Simulation summary

Formula & Case & Theory & Remark & Result \\
\hline
the reaction CH2CH2OH* → CHCH2OH* + H* on Ir(111) & - & harmonic transition-state theory on optB88-vdW//rev-vdW-DF2 & the same calculation in rev-vdW-DF2 missed its lab check on barriers & log10 of the forward rate coefficient in s⁻¹ at 200 °C 8.2; log10 of the forward rate coefficient in s⁻¹ at 300 °C 9.0; log10 of the forward rate coefficient in s⁻¹ at 400 °C 9.6; log10(k_rev/s⁻¹) at 300 °C, per site at unit coverages 7.5 \\
amorphous SiO2 with one OH group to six Si (modelled as Si36O75H6) & one H2O molecule, at one cell's bottleneck, in a ring of 7 Si and 7 O atoms, centred 1.8 Å from the nearest atom of the undisturbed glass, closest contact H to O 1.76 Å, at the transition state & r2SCAN+rVV10 & the glass is a bond-switching model; a lower path may be missing & 7th highest harmonic eigenfrequency of the guest with the glass immobilised 490 cm^-1; 8th highest harmonic eigenfrequency of the guest with the glass immobilised 400 cm^-1 \\